Computed values

Crystal & Space group & Case & Theory & Remark & Largest lasting moment of a d shell in the paramagnet [μB] & Largest instantaneous moment of a d shell [μB] \\
\hline
LiLa$_{2}$FeO$_{6}$ & R$\bar{3}$, #148 & Ag$_{\mathrm{Li}}$, 1/4 substitution & PBEsol+DMFT & not the ground state & 2.953 & 3.203 \\
2H-MoS2 & P63/mmc & Er substituting for Mo, 1 in 8 & PBEsol+DMFT & - & 0.385 & 1.776 \\